formula; system; theory; remark; energy required to remove the H atom to a free neutral atom at fixed defect charge 0 [eV]; energy released on capture of an isolated hydrogen atom from vacuum (EF − EV = 0 in 4H-SiC) [eV]; energy gain on capture of a neutral H atom from vacuum (Fermi level at the centre of the 4H-SiC gap, positive if exothermic) [eV]; energy gain on capture of a neutral H atom from vacuum (Fermi level at the 4H-SiC conduction-band minimum, positive if exothermic) [eV]
near-interface H-decorated Al_Si defect in the polar-face SiO2/4H-SiC stack; 4H-SiC(0001) Si-face/SiO2, interface no. 1, 0.6 Å on the semiconductor side; DFT-r2SCAN; "one site in one model; its depth differs with its charge; not checked against measurements"; 3.61; 3.61; 2.42; 1.12